DFT results

TaVCSi (R3m), +0.75% biaxial strain in the (0001) plane by PBE => strain normal to the (0001) plane -0.843 %
MoS2, 2D form, uniaxial strain of +0.5% in the sheet plane, transverse to the shortest primitive vector by HSE06 => ionization energy 6.42 eV
AgIn (Pm-3m) by WC => density of states within about 0.2 eV of the Fermi level 0.391 states/eV per atom
monoclinic YLuTa2O8 (P2, #3), ε_[100] = +3%, uniaxial by PBE => energy relative to the unstrained cell 7.462 meV/atom, uniaxial stress, positive in tension 6.686 GPa